DFT results

v2-sregTM gives LaAmI6 (P-3, trigonal) (2/2 superlattice) a maximum local spin moment of 6.255 μB. DFT (LDA) gives Ti2AgAu (Pmm2) (3 + 3 superlattice) (remark: doubtful: the result may owe much to the strain of another method's geometry) a maximum local spin moment of 0.645 μB. PBEsol+U+SOC predicts that a freestanding sheet of neptunyl fluoride (NpO2F2) (parallel-stacked bilayer, O on top of F) has a maximum local spin moment of 1.101 μB and a maximum absolute local orbital moment of 1.929 μB. DFT-HSE06 gives CuAgAlFeS4 (P2) (2 + 2 superlattice) (remark: not the ground state) a maximum local spin moment of 3.827 μB. EV93 gives Li2MnBr2Cl2 (Cmmm, orthorhombic) (1/1 superlattice) a maximum local spin moment of 4.471 μB, a magnetocrystalline anisotropy energy (positive for an easy axis) of -0.056 meV per atom, a magnetocrystalline anisotropy energy density (positive for an easy axis) of -0.423 MJ/m³ and a local orbital moment on the most magnetic species of 0.001 μB. DFT-HSE06 predicts that LuCrO4 (I41/amd) has a maximum local spin moment of 0.999 μB. DFT-r2SCAN predicts that HfTiFe8Zn2 (P-4m2, tetragonal) (1/1 superlattice) (remark: doubtful: differences from other cells or methods may come from unequal k-meshes, smearings or other settings) has a maximum local spin moment of 2.017 μB. DFT-HSE06 gives a freestanding sheet of chromium sulfide chloride (CrSCl) (parallel-stacked bilayer, Cl on top of Cr) a maximum local spin moment of 2.992 μB. WC predicts that La2AlFeO6 (Fm-3m, cubic) (1/1 superlattice) (remark: doubtful: the result may owe much to the strain of another method's geometry) has a maximum local spin moment of 3.724 μB. HISS gives zircon-type gadolinium vanadate a maximum local spin moment of 6.939 μB. DFT-r2SCAN predicts that americium triiodide (AmI3) (P6_3/m, hexagonal) has a maximum local spin moment of 6.293 μB. LDA+SOC gives Cs2MnCdBr6 (P-3m1, trigonal) (1/1 superlattice) a maximum local spin moment of 4.338 μB and a maximum absolute local orbital moment of 0.015 μB. Measurements on WMnO4 (P2/c) find an ordered moment of 4.42 μB (for Mn). mTASK predicts that WMnO4 (Cmcm, orthorhombic) (remark: not the ground state) has a maximum local spin moment of 4.670 μB. DFT-HSE06 predicts that SrEuCa2Mg2P2As2 (Cm) (1 + 1 superlattice) has a maximum local spin moment of 6.714 μB. r2SCAN+SOC gives Ti2ZnCdMg4 (P4/mmm) (1 + 1 superlattice) (remark: not the ground state) a maximum local spin moment of 1.162 μB and a maximum absolute local orbital moment of 0.031 μB. TASK predicts that BaSrEuBi2 (P2/m, monoclinic) (1/1 superlattice) has a maximum local spin moment of 6.665 μB. DFT-r2SCAN predicts that NaCuMnTeSe (P3m1, trigonal) (3/3 superlattice) has a maximum local spin moment of 4.361 μB. HISS gives MgMnSe2 (P4/nmm, tetragonal) (2/2 superlattice) (remark: not the ground state) a maximum local spin moment of 4.705 μB. optB88-vdW gives Cu2CrSbTe4 (R-3m) (1 + 1 superlattice) a maximum local spin moment of 3.106 μB. DFT-PBEsol predicts that KGdSeS (P2/m) has a maximum local spin moment of 6.929 μB. DFT-PBEsol gives ErPS4 (I4_1/amd, tetragonal) a maximum local spin moment of 2.688 μB. mTASK gives Ag2AlFeCl6I2 (P1, triclinic) (1/1 superlattice) a maximum local spin moment of 4.048 μB. DFT-r2SCAN gives MgMnW2O8 (P2) (1 + 1 superlattice) (remark: not the ground state) a maximum local spin moment of 4.252 μB. DFT-PBEsol gives Hf2Zr2MnFe3 (P4mm, tetragonal) (2/2 superlattice) (remark: doubtful) a maximum local spin moment of 0.250 μB.